1. bcc Mo Σ3 (112)[1-10] coherent twin boundary with Zn at the boundary, Mo-site substitution, solute areal density 8.22 nm⁻²: PBEsol + Landauer transport (remark: the same calculation in r2SCAN missed its lab check on pure metals' clean boundaries; may not be converged) additional specific resistance due to the solute 0.368 fΩ m², specific resistance 1.02 fΩ m², average electron reflection coefficient 55.8 %, ballistic Landauer conductance per unit area 0.5485 ×10¹⁵ S/m²
2. silicon incorporated on aluminum sites at the Σ9 symmetric tilt GB (plane (221), rotation axis [1-10]) in CsCl-type RuAl, boundary loaded with 1.25 solute atoms per nm²: r2SCAN + Landauer transport (remark: this method missed its lab check on pure metals' clean boundaries; may not be converged) additional specific resistance due to the solute -0.025 fΩ m², specific resistance 0.825 fΩ m², average electron reflection coefficient 53.2 %, ballistic Landauer conductance per unit area 0.6452 ×10¹⁵ S/m²
3. carbon at a Σ7 (321)[-111] symmetrical tilt grain boundary in face-centered cubic copper, at interstitial sites, 4.18 atoms nm⁻² of solute: LAK + Landauer transport (remark: the same calculation in r2SCAN missed its lab check on pure metals' clean boundaries; may not be converged) additional specific resistance due to the solute 0.404 fΩ m², specific resistance 0.566 fΩ m², average electron reflection coefficient 39.2 %, ballistic Landauer conductance per unit area 0.6927 ×10¹⁵ S/m²
4. S at the grain boundary of a Σ3 (112)[1-10] symmetric tilt bicrystal of fcc Rh, at interstitial sites, 1.41 atoms nm⁻² of solute: r2SCAN + Landauer transport (remark: this method missed its lab check on pure metals' clean boundaries; may not be converged) additional specific resistance due to the solute -0.006 fΩ m², specific resistance 0.362 fΩ m², average electron reflection coefficient 45.5 %, ballistic Landauer conductance per unit area 1.259 ×10¹⁵ S/m²
5. O interstitial solute at the 64° (8 -9 1 12)/(3 2 -5 -18) asymmetric GB in hcp-Ru, MLFF-screened site, rank 1 out of 159 counting from the most stable, areal solute concentration 0.8 atoms/nm²: LAK + Landauer transport (remark: the same calculation in r2SCAN missed its lab check on pure metals' clean boundaries) additional specific resistance due to the solute 0.010 fΩ m², specific resistance 0.708 fΩ m², mean electron reflectance with the (8 -9 1 12) grain as the incident side 54.1 %, mean electron reflectance with the (3 2 -5 -18) grain as the incident side 56.1 %, ballistic Landauer conductance per unit area 0.7779 ×10¹⁵ S/m²
6. Ag substituting for Ti at the (011) twin boundary in C54 TiSi2, 3.53 solute atoms per nm², with a the shortest axis and c the longest: r2SCAN + Landauer transport (remark: this method missed its lab check on pure metals' clean boundaries; may not be converged) additional specific resistance due to the solute 3 fΩ m², specific resistance 3.83 fΩ m², average electron reflection coefficient 70.1 %, ballistic Landauer conductance per unit area 0.1831 ×10¹⁵ S/m²
7. F at the asymmetric 35.4° grain boundary (1 -4 1)/(-11 -4 5) (Σ27) in L12 Al3Sc, lowest-energy decoration found, 1.88 solute atoms per nm²: PBEsol + Landauer transport (remark: the same calculation in r2SCAN missed its lab check on pure metals' clean boundaries; the solute changed the boundary's structure) additional specific resistance due to the solute 0.187 fΩ m², specific resistance 1.93 fΩ m², mean electron reflectance with the (1 -4 1) grain as the incident side 53.0 %, mean electron reflectance with the (-11 -4 5) grain as the incident side 52.1 %, ballistic Landauer conductance per unit area 0.2722 ×10¹⁵ S/m²
8. O at the asymmetric 61.9° grain boundary (1 -5 5)/(-7 -1 1) (Σ17) in fluorite CoSi2, lowest arrangement found, 3.96 solute atoms per nm²: r2SCAN + Landauer transport (remark: this method missed its lab check on pure metals' clean boundaries; the solute changed the boundary's structure; a lower structure may exist; without spin, though a magnetic state lies lower; may not be converged) additional specific resistance due to the solute -0.25 fΩ m², specific resistance 2.72 fΩ m², mean electron reflectance with the (1 -5 5) grain as the incident side 68.6 %, mean electron reflectance with the (-7 -1 1) grain as the incident side 68.2 %, ballistic Landauer conductance per unit area 0.2516 ×10¹⁵ S/m²